Calculated properties

Within DFT-HSE06, MnFe2SiGe (space group Pm) is found to have a magnetic moment per atom of 1.7 Bohr magnetons per atom.

Within DFT-PBEsol, Ba3ZnP2O (space group P4/mmm, no. 123) (external pressure of 1.5 GPa) (remark: doubtful: the gap is so narrow that the bands may be inverted) is found to have a m_e* of 0.40 m_e.